Simulation summary

Al5Ga in C2/m, no. 12 by BLYP => density of electronic states g(E) within roughly 0.2 eV on either side of the Fermi level 0.406 states/eV per atom
FeCl2 in R-3m, sheet, 2 layers by PBE => density of electronic states g(E) within roughly 0.2 eV on either side of the Fermi level 0.754 states/eV per atom, spin polarization around the Fermi energy -100 %, largest local magnetic moment (spin contribution) 3.534 μ_B
AlLuNiRe in F-43m, no. 216, (110) surface, 6.7 Å film by vdW-DF => density of electronic states g(E) within roughly 0.2 eV on either side of the Fermi level 0.955 states/eV per atom
hcp Ni, (0001) surface, 11.9 Å film by WC => density of electronic states g(E) within roughly 0.2 eV on either side of the Fermi level 1.907 states/eV per atom, spin polarization around the Fermi energy -82.04 %, largest local magnetic moment (spin contribution) 0.698 μ_B
AsBrPt in P3m1, no. 156 by PBE (remark: doubtful) => density of electronic states g(E) within roughly 0.2 eV on either side of the Fermi level 0.105 states/eV per atom
purple plague (Al2Au), (111) surface, 3.5 Å film by r2SCAN => density of electronic states g(E) within roughly 0.2 eV on either side of the Fermi level 0.369 states/eV per atom
SnSi2 in I4/mmm, (100) surface, 8.3 Å film by PBE (remark: doubtful) => density of electronic states g(E) within roughly 0.2 eV on either side of the Fermi level 0.537 states/eV per atom
WMoSi4 in Cmme, (110) surface, 7.9 Å film by rSCAN => density of electronic states g(E) within roughly 0.2 eV on either side of the Fermi level 0.404 states/eV per atom
Mo2W in Fmmm, no. 69, (001) surface, 20.0 Å film by LDA => density of electronic states g(E) within roughly 0.2 eV on either side of the Fermi level 0.724 states/eV per atom
KNi2Se2 in I4/mmm, no. 139 by LDA => density of electronic states g(E) within roughly 0.2 eV on either side of the Fermi level 1.128 states/eV per atom
FePd in R-3m, no. 166, (11-20) surface, 8.0 Å film by PBEsol => density of electronic states g(E) within roughly 0.2 eV on either side of the Fermi level 0.843 states/eV per atom, spin polarization around the Fermi energy -67.10 %
TiBr3 in R-3 by r2SCAN+rVV10 (remark: doubtful: the run may have ended in a false, metastable or unconverged electronic or spin state) => density of electronic states g(E) within roughly 0.2 eV on either side of the Fermi level 0.716 states/eV per atom, spin polarization around the Fermi energy 100 %